Simulation summary

* NaSr3NbO6 (space group R-3c): DFT (r2SCAN) E above hull 0.0 meV atom⁻¹, cohesive energy 5.70 eV atom⁻¹, ρ 4.93 g/cc
* ZnCN2 (space group R-3m): DFT (r2SCAN) E above hull 52 meV atom⁻¹, cohesive energy 4.76 eV atom⁻¹, ρ 4.13 g/cc